the gas-phase dissociative electron attachment e⁻ + GaMe(NCO) → GaMe + NCO⁻ | CCSD(T)//ωB97X-D3(BJ) (remark: not checked against measurements) | thermochemical threshold energy at 0 K: -0.71 eV
gas-phase dissociative electron attachment e⁻ + GaCpMe → GaMe + Cp⁻ | B2GP-PLYP-D3(BJ)//ωB97X-D3(BJ) (remark: not checked against measurements) | thermochemical threshold energy at 0 K: -0.51 eV
gas-phase ion-pair formation e⁻ + GeEt3Cl → GeEt3⁺ + Cl⁻ + e⁻ | PBE0-D3(BJ)//ωB97X-D3(BJ) (remark: not checked against measurements) | thermochemical threshold energy at 0 K: 6.99 eV
gas-phase EI fragmentation pathway BF(NH3) + e⁻ → [BF]⁺ + NH3 + 2e⁻ | CCSD(T)//ωB97X-D3(BJ) (remark: not checked against measurements) | thermochemical threshold energy at 0 K: 11.14 eV
the gas-phase dissociative ionization e⁻ + (SiMeCl2)2 → CH3SiCl2SiCl2⁺ + CH3 + 2 e⁻, parent molecule: 1,1,2,2-tetrachloro-1,2-dimethyldisilane | ωB97M-V//ωB97X-D3(BJ) (remark: not checked against measurements) | thermochemical threshold energy at 0 K: 11.05 eV
electron-induced loss of a singly charged chlorine cation from gas-phase CCl2 leaving neutral CCl and 2 free electrons | CCSD(T)//ωB97X-D3(BJ) | thermochemical threshold energy at 0 K: 16.16 eV
the gas-phase dissociative ionization e⁻ + AlH(NHtBu) → AlH + NHtBu⁺ (rearranged) + 2 e⁻ | B2GP-PLYP-D3(BJ)//ωB97X-D3(BJ) (remark: not checked against measurements) | thermochemical threshold energy at 0 K: 7.79 eV
gas-phase EI fragmentation pathway InH(NH3) + e⁻ → [InH]⁺ + NH3 + 2e⁻ | CCSD(T)//ωB97X-D3(BJ) (remark: not checked against measurements) | thermochemical threshold energy at 0 K: 8.38 eV
dissociation of an isolated MnF3 molecule into MnF2 and F⁻ upon capture of a free electron | B2GP-PLYP-D3(BJ)//ωB97X-D3(BJ) (remark: not checked against measurements) | thermochemical threshold energy at 0 K: -0.43 eV
gas-phase ion-pair formation e⁻ + GaMe2(dmae) → GaMe(dmae)⁺ + CH3⁻ + e⁻, dmae: 2-dimethylaminoethoxo | ωB97M-V//ωB97X-D3(BJ) (remark: not checked against measurements) | thermochemical threshold energy at 0 K: 8.37 eV
the gas-phase dissociative electron attachment e⁻ + InCl2(NSi2H6) → InCl(NSi2H6) + Cl⁻ | ωB97M-V//ωB97X-D3(BJ) (remark: not checked against measurements) | thermochemical threshold energy at 0 K: 0.24 eV
gas-phase dissociative ionization e⁻ + InMe(NHMe) → In(NHMe) + CH3⁺ + 2 e⁻ | r²SCAN-D4//ωB97X-D3(BJ) (remark: not checked against measurements) | thermochemical threshold energy at 0 K: 10.94 eV
gas-phase dissociative ionization e⁻ + Ru(CO)3(NMe3) → Ru(CO)3 + NMe3⁺ + 2 e⁻ | PBE0-D3(BJ)//ωB97X-D3(BJ) (remark: not checked against measurements) | thermochemical threshold energy at 0 K: 9.13 eV
polar dissociation of an isolated SnOCl molecule to SnO⁺ and Cl⁻ by electron impact | CCSD(T)//ωB97X-D3(BJ) (remark: not checked against measurements) | thermochemical threshold energy at 0 K: 7.94 eV
electron-attachment-induced OH loss from gas-phase V(OH)3 giving V(OH)2⁻ | PBE0-D3(BJ)//ωB97X-D3(BJ) (remark: not checked against measurements; a ground state's spin is unsure) | thermochemical threshold energy at 0 K: 3.71 eV
dissociation of an isolated OsF2 molecule into OsF and F⁻ upon capture of a free electron | CCSD(T)//ωB97X-D3(BJ) (remark: not checked against measurements; includes a large, rough spin-orbit shift) | thermochemical threshold energy at 0 K: 1.83 eV
the gas-phase dissociative ionization e⁻ + Mo(CO)(PF3) → Mo(CO) + PF3⁺ + 2 e⁻ | ωB97M-V//ωB97X-D3(BJ) (remark: not checked against measurements; a ground state's spin is unsure) | thermochemical threshold energy at 0 K: 12.85 eV
the gas-phase dissociative ionization e⁻ + Ni(PMe3) → Ni + PMe3⁺ + 2 e⁻ | r²SCAN-D4//ωB97X-D3(BJ) (remark: not checked against measurements; the double hybrid and the other functionals disagree; a ground state's spin is unsure; an electronic state is unsure) | thermochemical threshold energy at 0 K: 9.09 eV
reaction WF3Cl3(g) + e⁻ → WF2Cl3⁺(g) + F(g) + 2e⁻ | PBE0-D3(BJ)//ωB97X-D3(BJ) (remark: not checked against measurements) | thermochemical threshold energy at 0 K: 12.64 eV
reaction HfHCl(g) + e⁻ → HfH⁺(g) + Cl(g) + 2e⁻ | CCSD(T)//ωB97X-D3(BJ) (remark: not checked against measurements) | thermochemical threshold energy at 0 K: 11.98 eV
polar dissociation of an isolated ZrFCl molecule to ZrCl⁺ and F⁻ by electron impact | B2GP-PLYP-D3(BJ)//ωB97X-D3(BJ) (remark: not checked against measurements) | thermochemical threshold energy at 0 K: 10.00 eV
gas-phase dissociative electron attachment e⁻ + InHMe2 → InMe2 + H⁻ | PBE0-D3(BJ)//ωB97X-D3(BJ) (remark: not checked against measurements) | thermochemical threshold energy at 0 K: 2.30 eV
gas-phase dissociative electron attachment e⁻ + HfCl3(Me-amd) → HfCl2(Me-amd)⁻ + Cl, Me-amd: N,N'-dimethylacetamidinato | r²SCAN-D4//ωB97X-D3(BJ) (remark: not checked against measurements) | thermochemical threshold energy at 0 K: 4.78 eV
the gas-phase dissociative ionization e⁻ + TaO2Br → TaO2⁺ + Br + 2 e⁻ | B2GP-PLYP-D3(BJ)//ωB97X-D3(BJ) (remark: not checked against measurements) | thermochemical threshold energy at 0 K: 12.53 eV